First-principles data

We ran RPBE//rev-vdW-DF2 on the surface reaction SiH₃N(CH₃)₂(ads) → SiH₂N(CH₃)₂(ads) + H(ads) on Co/Si-terminated CoSi(100) with 13.7 Si adatoms per nm² (surface cell area 1.17 nm²) and found that its activation barrier relative to the adsorbed reactant is 0.83 eV and its E_TS relative to the gas-phase reactant is 0.79 eV.